First-principles data

Calculations on ScHfN₂(001) surface (space group P4/mmm) (ScN termination above HfN) with DFT (r2SCAN) yield a workfunction of 1.93 eV.

Calculations on PbY₂I₂ (space group R-3m) with r2SCAN+rVV10 yield an exfoliation energy (E_exf) of 13.1 meV/Å², an exfoliation energy per atom of 44 meV atom⁻¹ and an ionization potential of the 2D sheet of 4.19 eV.

With r2SCAN+rVV10, we obtain for a self-trapped electron polaron in InSiSe₃ (space group C2/m) (remark: no self-trapped carrier was found) a polaron self-trapping energy of 0.00 eV.

Calculations on Nd₃CuGeS₇(10-10) surface (space group P6₃) (S termination above S and Nd, from the bulk band edges) with DFT (r2SCAN) (remark: 4f levels left out) yield an EA of 3.80 eV.

Calculations on the oxygen self-interstitial in AgCoO₂ (space group P6₃/mmc) with r2SCAN with HSE06 band edges (remark: further charges may be stable) yield a ZPL energy for hole capture by the -2 charge state of 2.34 eV, a relaxation energy E_rel (hole capture, initial charge -2) of 0.06 eV, a luminescence band maximum for radiative capture of a hole by the defect with charge -2 of 2.27 eV and a spectral width of the emission at T = 300 K (h⁺ capture, initial q = -2) of 0.14 eV.

With DFT (r2SCAN), we obtain for the (001) surface of Ti5Ge4 (space group Pnma) (ending in 2 Ti over 2 Ti and Ge) a surface formation energy of 2.04 J m⁻².

With DD-RSH-CAM, we obtain for lithium incorporated on the strontium sublattice in Sr₂GaAlSe₅ (space group Cmc2₁) (Wyckoff position 4a (0, 0.12, 0)) (remark: further charges may be stable) a (0/+1) charge transition level above the VBM of 0.26 eV, a (0/+1) charge transition level below the CBM of 2.39 eV, a (−1/0) charge transition level above the VBM of 0.57 eV and a (−1/0) charge transition level below the CBM of 2.08 eV.

With DFT (r2SCAN), we obtain for Ba₄Ir₃O₁₀(010) surface (space group P2₁/c) (O termination above IrO₂) a surface formation energy of 0.88 J m⁻².

With hybrid DFT (HSE06), we obtain for RbLaF₄(101) surface (space group Pnma) (Rb termination above F and F, from the bulk band edges) an ionization energy of 8.42 eV.

With hybrid DFT (HSE06), we obtain for sodium diffusing interstitially in ZnTe (q = +1) (remark: this method missed its lab check) a 3D migration barrier of 0.90 eV.

Calculations on Gd₅Y₁₁O₂₄(01-1) surface (space group P1) (Y₃O₃ termination above GdO₃, from the bulk band edges) with DFT (r2SCAN) yield an ionization energy of 4.90 eV.

With hybrid DFT (HSE06), we obtain for LaCoSeO₆(10-10) surface (space group P312) (Co termination above 2 O, from the bulk band edges) an ionization energy of 7.56 eV.

Calculations on Sc on Hf's site in 1T-HfS2 (space group P-3m1) (in the growth that favours it most) with r2SCAN+rVV10 with HSE06 band edges yield a ΔE_f(q = +1) with the Fermi energy at the VBM of 1.83 eV, a ΔE_f(q = 0) with the Fermi energy at the VBM of 1.25 eV and a ΔE_f(q = -1) with the Fermi energy at the VBM of 1.28 eV.

With DFT (r2SCAN), we obtain for BaSr₅O₆(111) surface (space group C2/m) (Sr₂O₂ termination above BaSrO₂) a calculated surface band gap of 2.63 eV.

With DFT (r2SCAN), we obtain for a random solid solution of (Ga₀.₉₃₇₅Dy₀.₀₆₂₅)₂O₃ (space group C2/m) a ΔH_f of -2.17 eV/atom.

With hybrid DFT (HSE06), we obtain for aluminum incorporated on the germanium sublattice in K₂GeF₆ (space group P-3m1) (remark: further charges may be stable) a (−1/0) charge transition level above the VBM of 1.97 eV and a (−1/0) charge transition level below the CBM of 6.77 eV.